Calculated properties

Zn2TeS (space group Pmc21) by LDA => volume 22.5 Å³ per atom
CdAg₂GeS₄ (space group I4̄2m, tetragonal), uniaxial [100] strain of -2% by HSE => volume 23.2 Å³ per atom